Calculated properties

## amorphous InGaZnO4 quenched at 270 K/ps, In atom (with a share of the trapped electrons; neighbours O at 2.10, 2.20, 2.36 and 2.37 Å; nearest metal Ga at 2.64 Å; 2.53 Å from the defect) at interstitial H (charge -1; as a hydroxyl; nearest metals Zn at 2.4 Å, Zn at 2.4 Å, In at 2.5 Å, Ga at 2.6 Å and In at 2.6 Å)
r2SCAN ΔSCF results
remark: not checked against measurements; a learned potential made the glass; metals trap two of the electrons, and in HSE06 such forms are almost never as stable as charge +1; without the cell's charged background, about 0.2 eV higher per unit of positive charge
In 3d XPS binding energy shift vs. the mean over In atoms in the defect-free film: -0.21 eV

## cubic In2O3, complex formed by gallium substituting for indium and a hydrogen interstitial defect, charge +1, on the In site with 6 O at 2.13 to 2.23 Å, atom: In with 6 O at 2.16 to 2.21 Å, 2.3 Å from the defect
PBEsol ΔSCF on r2SCAN geometries results
remark: such values missed their lab check, which had only other elements
indium 3d core-electron binding energy minus its value at the same site in the defect-free lattice: 0.54 eV
In 3d core-level binding energy shift relative to the average over In sites in the perfect crystal: 0.55 eV

## amorphous In-Ga-Zn oxide (In:Ga:Zn = 2:1:1), In atom (with a share of the trapped electrons; neighbours O at 2.14, 2.16, 2.28 and 2.60 Å; nearest metal In at 2.84 Å; 4.36 Å from the defect) at interstitial H (charge -1; as a hydroxyl; nearest metals Ga at 2.4 Å, In at 2.5 Å, In at 2.6 Å, Zn at 2.7 Å and In at 3.0 Å)
LAK ΔSCF on r2SCAN geometries results
remark: not checked against measurements; a learned potential made the glass; it may ionize in a larger cell; metals trap two of the electrons, and in HSE06 such forms are almost never as stable as charge +1; without the cell's charged background, about 0.2 eV higher per unit of positive charge
In 3d XPS binding energy shift vs. the mean over In atoms in the defect-free film: -0.23 eV

## a-In–Ga–Zn–O with cation ratio In:Ga:Zn = 10:1:1, In atom (with a share of the trapped electrons; neighbours O at 2.16, 2.17, 2.35 and 2.48 Å; nearest metal Zn at 2.57 Å; 2.58 Å from the defect) at interstitial H (charge -1; as a hydroxyl; nearest metals In at 2.6 Å, Ga at 2.6 Å, Ga at 2.8 Å, In at 2.8 Å and In at 3.1 Å)
r2SCAN ΔSCF results
remark: not checked against measurements; a learned potential made the glass; it may ionize in a larger cell; metals trap two of the electrons, and in HSE06 such forms are almost never as stable as charge +1; includes a lasting rearrangement of the glass; without the cell's charged background, about 0.2 eV higher per unit of positive charge
In 3d XPS binding energy shift vs. the mean over In atoms in the defect-free film: -0.08 eV